Simulation summary

a-InGaZnO₄ (low density, 5.24 g/cc), O atom (neighbours Zn at 1.98 Å (which has 4 O), Zn at 2.04 Å (4 O), In at 2.16 Å (4 O), In at 2.17 Å (5 O); 3.47 Å from the defect) at an O vacancy holding one H (charge -1; as H on metal; the missing O was bonded to 1 In, 1 Ga and 1 Zn; nearest metals Ga at 1.7 Å, Zn at 1.9 Å, Zn at 2.9 Å, In at 3.2 Å and In at 3.6 Å) by LAK ΔSCF on r2SCAN geometries (remark: not checked against measurements; a learned potential made the glass; it may ionize in a larger cell; metals trap two of the electrons, and in HSE06 such forms are almost never as stable as charge +1; without the cell's charged background, about 0.2 eV higher per unit of positive charge) → O 1s XPS binding energy shift vs. the mean over O atoms in the defect-free film -1.03 eV